HSE06 predicts that a P atom occupying a Bi lattice site (PBi) in rhombohedral bismuth selenide has a nearest-neighbour P–Se distance, charge state +2 of 2.20 Å, a phosphorus displacement from the lattice site in the +2 charge state of 0.84 Å, a nearest-neighbour P–Se distance, charge state 0 of 2.32 Å and a phosphorus displacement from the lattice site in the 0 charge state of 0.26 Å.